We ran r²SCAN ΔSCF on r²SCAN+rVV10 geometries on a C atom (bonded to 3 H and N; C-N 1.50 Å) of intact adsorbed Ta(NMe2)5 on bare β-Si3N4(0001) (coverage 0.67 per nm²) (remark: its lab check passed, but had no case like this; the surface is metastable, as it has a lower form; at best metastable, as a reacted form is lower) and found that its C 1s BE (vs. E$_{vac}$ of the adsorbate-free surface, one-point calibration to experiment) is 290.39 eV.

When a C atom (in C10H16, which has no bond to the surface; bonded to 3 H and C; one of 5 alike) of reacted Sr(C5Me5)2 (split into C10H15Sr (on O) and C10H16 (with H from the slab, with no bond to the surface)) on hydroxylated α-cristobalite SiO$_{2}$(101) (single silanols, 4.9 OH/nm²) (coverage 0.61 per nm²) is calculated with HSE06 ΔSCF on r²SCAN+rVV10 geometries (remark: its lab check passed, but had no case like this; other products may be lower), the C 1s BE (vs. E$_{vac}$ of the adsorbate-free surface, one-point calibration to experiment) is 290.29 eV.

We ran HSE06 ΔSCF on r²SCAN+rVV10 geometries on a C atom (bonded to 3 H and N; one of 4 alike) of intact adsorbed SiH2(NMe2)2 on HfO$_{2}$($\bar{1}$11) (monoclinic, hydroxylated, 2.3 terminal OH nm⁻² + 2.3 bridging OH nm⁻²) (coverage 0.76 per nm²) (remark: its lab check passed, but had no case like this; a bond of the surface opens) and found that its C 1s BE (vs. E$_{vac}$ of the adsorbate-free surface, one-point calibration to experiment) is 290.50 eV.

We ran r²SCAN ΔSCF on r²SCAN+rVV10 geometries on a C atom (bonded to 3 H and N; C-N 1.45 Å; one of 8 alike) of intact adsorbed Ta(NMe2)5 on clean α-Al$_{2}$O$_{3}$(0001) slab (coverage 0.73 per nm²) (remark: its lab check passed, but had no case like this; partly dissociated, with a bond stretched by over 18%; at best metastable, as a reacted form is lower) and found that its C 1s BE (vs. E$_{vac}$ of the adsorbate-free surface, one-point calibration to experiment) is 290.63 eV.

When a C atom (in C6H18N3Si; bonded to 3 H and N; C-N 1.48 Å; one of 5 alike) of reacted SiH(NMe2)3 (split into C6H18N3Si (on Pt) and H (on Pt)) on clean (111) surface of platinum (coverage 0.94 per nm²) is calculated with PBEsol ΔSCF on r²SCAN+rVV10 geometries (remark: its lab check passed, but had no case like this; other products may be lower), the C 1s binding energy (referenced to the Fermi level, calibrated to one measured line) is 285.30 eV.

When a C atom (bonded to H and 2 C) of intact adsorbed hexafluoroacetylacetone (enol) on clean AlN(10$\bar{1}$0) (coverage 1.08 per nm²) is calculated with PBEsol ΔSCF on r²SCAN+rVV10 geometries (remark: its lab check passed, but had no case like this; at best metastable, as a reacted form is lower), the C 1s BE (vs. E$_{vac}$ of the adsorbate-free surface, one-point calibration to experiment) is 289.70 eV.

We ran PBEsol ΔSCF on r²SCAN+rVV10 geometries on a surface C atom (bonded to 3 H, and to C of the adsorbate; 0.9 Å above the adsorbate-free surface's top heavy atom) beside reacted CF2 (turned into C2H3F2 (with CH3 from the slab, on Si)) on Si(111), with one CH3 on each top Si atom (coverage 0.87 per nm²) (remark: other products may be lower) and found that its C 1s BE (vs. E$_{vac}$ of the adsorbate-free surface, one-point calibration to experiment) is 289.10 eV.

We ran HSE06 ΔSCF on r²SCAN+rVV10 geometries on a C atom (bonded to 3 H and C; one of 6 alike) of intact adsorbed SiH2(NHtBu)2 on ZrO$_{2}$($\bar{1}$11) (monoclinic, hydroxylated, bridging OH at 4.5 nm⁻²) (coverage 0.75 per nm²) (remark: its lab check passed, but had no case like this; a bond of the surface opens) and found that its C 1s BE (vs. E$_{vac}$ of the adsorbate-free surface, one-point calibration to experiment) is 289.35 eV.

We ran r²SCAN ΔSCF on r²SCAN+rVV10 geometries on a C atom (in C5H7O2; bonded to H and 2 C) of reacted acetylacetone (enol) (split into C5H7O2 (on Y) and H (on O)) on clean bixbyite Y$_{2}$O$_{3}$(111) surface (coverage 0.52 per nm²) (remark: its lab check passed, but had no case like this; other products may be lower) and found that its C 1s BE (vs. E$_{vac}$ of the adsorbate-free surface, one-point calibration to experiment) is 289.38 eV.

When a C atom (bonded to 2 H, O and C) of intact adsorbed EtOH on fluorine-terminated anatase TiO$_{2}$(101) (5.2 terminal F/nm², 5.2 bridging F/nm²) (coverage 0.86 per nm²) is calculated with HSE06 ΔSCF on r²SCAN+rVV10 geometries (remark: its lab check passed, but had no case like this), the C 1s BE (vs. E$_{vac}$ of the adsorbate-free surface, one-point calibration to experiment) is 292.99 eV.

When a C atom (bonded to 3 H and N; one of 6 alike) of intact adsorbed Al(NMe2)3 on Ru(0001) with one fcc-bound H atom per top-layer Ru atom (coverage 0.99 per nm²) is calculated with r²SCAN ΔSCF on r²SCAN+rVV10 geometries (remark: its lab check passed, but had no case like this; a bond of the surface opens), the C 1s binding energy (referenced to the Fermi level, calibrated to one measured line) is 284.92 eV.

We ran RPBE ΔSCF on r²SCAN+rVV10 geometries on a C atom (bonded to 3 H and Si; one of 5 alike) of intact adsorbed SiMe3(NHSiMe3) on clean (110) surface of tantalum (coverage 0.81 per nm²) (remark: its lab check passed, but had no case like this; the hole is probably overscreened in this small cell; a charge-transfer final state, so the main line may lie higher) and found that its C 1s binding energy (referenced to the Fermi level, calibrated to one measured line) is 285.16 eV.

We ran r²SCAN ΔSCF on r²SCAN+rVV10 geometries on a C atom (in C4H10Ga; bonded to 2 H, C and Ga; one of 2 alike) of reacted GaEt3 (split into C4H10Ga (on Al) and C2H5 (on Al)) on clean (111) surface of aluminum (coverage 0.91 per nm²) (remark: its lab check passed, but had no case like this; other products may be lower) and found that its C 1s binding energy (referenced to the Fermi level, calibrated to one measured line) is 283.53 eV.

When a C atom (in C5H4; bonded to 2 C, and to 2 Cu of the surface) of the adsorbed product of the step C5H5* → C5H4* + H* (earlier: Cp is adsorbed alone) on clean (111) surface of copper (coverage 1.14 per nm²) is calculated with PBEsol ΔSCF on r²SCAN+rVV10 geometries (remark: its lab check passed, but had no case like this; the product may have lower forms), the C 1s binding energy (referenced to the Fermi level, calibrated to one measured line) is 283.34 eV.